corundum (Al2O3), Ni_Al, direction-averaged, q = +1, n_def = 1e20 cm⁻³, carrier-phonon scattering not included | PBEsol (partly with r2SCAN force constants) + T-matrix and Boltzmann transport (remark: the same calculation in r2SCAN missed its lab check on dopants that give free carriers; the defect's scattering is probably a little low) | reduction of the lattice thermal conductivity at 300 K: 9.1 % | added thermal resistivity at 300 K: 2.7 m K/kW